Simulation summary

Task: estimate the DFT-HSE06 result for In2Al2As3Sb (Amm2, orthorhombic).
Answer: calculated band gap 0.6 eV

Q: What does DFT-HSE06 give for Rb2PdF2I2 (Pmm2, orthorhombic)?
A: The calculated band gap is 1.8 eV.

Task: estimate the DFT-r2SCAN result for HfTi3S8 (R-3m).
Answer: ΔEf -1.6 eV/atom

Task: estimate the HISS result for HfNb2 (Cmcm, orthorhombic) (fixed TiNb2 cell).
Answer: electronic density of states near the Fermi level (within about 0.2 eV) 0.798 states/eV per atom

Q: What does PET-OMat-S (machine-learned potential) give for Ta3Pb (Cmcm, orthorhombic)?
A: The ΔEf is 0.3 eV/atom.

Q: What does HSE12 give for Cu3In (I4/mmm, tetragonal) (fixed Cu3Al cell)?
A: The minimum optical phonon frequency ω_min at the Γ point (imaginary modes negative) is 132.5 1/cm.

Q: What does r2SCAN+rVV10 give for HfTiTe6 (Pm)?
A: The volume is 28 Å^3/atom.

Q: What does DFT-PBEsol give for Rb2InBiBrCl5 (P1, triclinic)?
A: The bulk modulus is 16 GPa.